crystal, space group, theory, average volume per atom [Å3/atom]
MgTi6In, Fm-3m, PBEsol, 17.3
ordered Hg0.5Cd0.5As2, C2221, r2SCAN+rVV10, 25.0
Tl2Ag2HgZn3As4Se12, C2, r2SCANh, 26.5
SiSe, Cmc21, r2SCAN+D4, 24.6